Simulation summary

With rSCAN, we obtain for Mg2Pb3S3Se2 (R-3m) a conduction-band effective mass of 0.31 m0. With LDA, we obtain for a neutral Cd vacancy in CsCuCdSe2 (C2/m) (30-atom cell, from the pure elements) (remark: doubtful: it includes the strain energy of another functional's geometry) an energy of formation of 1.6 eV. With PBEsol+D3(BJ), we obtain for F substituting for O (3-fold site) in LiAlSi2O6 (C222) (1 in 18) (remark: doubtful: it includes the strain energy of another functional's geometry) a substitution energy of 3.4 eV. Calculations on Te_P (site 2 of 3) in In6N2P3Sb (Pm) (1/6 substitution) with r²SCAN+SOC yield a substitution energy of 0.3 eV.